DFT results

formula & space group & functional & result \\
\hline
GaB$_{3}$P$_{4}$ & P$\bar{4}$3m & PET-MAD-S 1.6 (machine-learned potential) & shear modulus (Hill average) 111.5 GPa; Young's modulus (Hill average) 264.7 GPa; elastic constant C11 255.8 GPa; elastic constant C12 83.51 GPa; elastic constant C44 132.5 GPa; Poisson's ratio (Hill average) 0.187 \\
Cd$_{4}$Zn$_{2}$S$_{3}$Se$_{3}$ & P3m1 & Stillinger-Weber (force field) & shear modulus (Hill average) 36.67 GPa; Young's modulus (Hill average) 92.59 GPa; elastic constant C11 116.4 GPa; elastic constant C12 42.09 GPa; elastic constant C13 36.61 GPa; elastic constant C33 120.9 GPa \\
KVS$_{2}$ & R3m & SevenNet-0 (machine-learned potential) & shear modulus (Hill average) 22.36 GPa; Young's modulus (Hill average) 58.51 GPa; elastic constant C11 73.32 GPa; elastic constant C12 39.86 GPa; elastic constant C13 32.18 GPa; elastic constant C33 106.8 GPa \\
CoNiSn$_{2}$ & Pnnm & PET-OMat-S (machine-learned potential) & shear modulus (Hill average) 44.07 GPa; Young's modulus (Hill average) 116.9 GPa \\